DFT results

At the DFT (r2SCAN) level, orthorhombic Y-Zr-Rh compound YZr2Rh (Immm, no. 71) shows an average QTAIM charge of Y of 1.43 e, an average QTAIM charge of Zr of 0.42 e and an average QTAIM charge of Rh of -2.28 e. At the DFT (r2SCAN) level, tetragonal Hf-Nb-Ga compound Hf2NbGa2 (P4/mbm, no. 127) shows a partial DOS of Hf 5d states at E_F per eV and Hf atom of 0.75, a partial DOS of Nb 4d states at E_F per eV and Nb atom of 1.48, a partial DOS of Ga 4s states at E_F per eV and Ga atom of 0.005 and a partial DOS of Ga 4p states at E_F per eV and Ga atom of 0.14.